First-principles data

GGA-PBE predicts that a neutral vacancy on the N sublattice (next to 3 Hf and 3 Ta) in Hf2TaNbN4 (P3m1) (cell size N_atoms = 32) has a mean radial displacement of the defect's first coordination shell (positive outward) of -0.002 Å and a largest atomic shift in the host crystal of 0.043 Å.
PBE+D3(BJ) gives a neutral vacancy on the Se sublattice in Zr2S3Se (P3m1) (cell size N_atoms = 24) a mean radial displacement of the defect's first coordination shell (positive outward) of 0.053 Å and a largest atomic shift in the host crystal of 0.058 Å.